DFT results

Compound	Space group	Case	Theory	Result
orthorhombic CuLiCO3	Ibca	-	HSE06	computed minimum vertical gap between the valence and conduction bands 4.33 eV; density ρ 3.26 g/cm^3; energy above the convex hull of competing phases 50 meV atom⁻¹
monoclinic SnGa4Se7	Pc	-	HSE06	HSE06 Fermi surface complexity factor for electrons 1.5; smallest principal electron effective mass (HSE06) 0.20 m₀; maximum eigenvalue of the electron effective mass tensor at the HSE06 level 1.60 m₀; min[E_CB2(k) − E_CB1(k)] for k near the CBM (HSE06) 0.08 eV; assured electron Fermi-surface complexity factor Nv*K* at the HSE06 level 1.5; assured DOS mass md* for electrons from HSE06 0.40 m₀
monoclinic InAu2Ag2	C2/c	-	r2SCAN	computed energy band gap 0.00 eV
orthorhombic PbTlSe2	Pmmn	-	vdW-DF3-opt2	density ρ 8.33 g/cm^3; energy above the convex hull of competing phases 23 meV atom⁻¹; DOS at the Fermi level 0.48 per eV per atom
orthorhombic AlZnON	Pmc21	-	r2SCAN+rVV10	ΔEf -1.73 eV per atom
rhombohedral RhFeCa3O6	R-3c	gap: G0W0, wavelength: 193, period: 100, width: 30, height: 200	r2SCAN with the gap of VASP's G0W0 from r2SCAN, with independent particles	film RI at 193 nm 2.88; optical constant k of the film at 193 nm 0.98
La4SnBi2	I-42d	-	r2SCAN+rVV10	B0 52 GPa
tetragonal Ni2SmAs2	I4/mmm	-	phonons alone in PBEsol, at 300 K	electron MFP at 300 K 6.2 nm
orthorhombic Zn2Na2Si2O7	Ama2	-	HSE06	computed energy band gap 5.27 eV
Ti4Rh7Si6	Im-3m	-	r2SCAN	B0 208 GPa
orthorhombic AgC3N4H2	Pna21	-	r2SCAN	net spin moment 0.00 Bohr magnetons per atom
monoclinic PtTeI2	P21/m	-	HSE06	computed minimum vertical gap between the valence and conduction bands 0.92 eV
scheelite-type TcKO4	-	-	r2SCAN	B0 25 GPa
BiGa2Al(BO3)4	C2	-	r2SCAN	density ρ 5.30 g/cm^3; energy above the convex hull of competing phases 8 meV atom⁻¹; cohesive energy (E_coh) 5.93 eV per atom
orthorhombic CClF3 (350) surface	Cmc21	-	r2SCAN+rVV10	γ_surf 0.10 J/m^2
cubic InAuTi6 (221) surface	Pm-3	-	PBEsol	γ_surf 2.23 J/m^2